Calculated properties

Hf$_{2}$PbSrO$_{6}$ (Pmma, no. 51), Pmma atomic arrangement with 33% mixed pairs by PBE0 → median energy of optical excitations 9.368 eV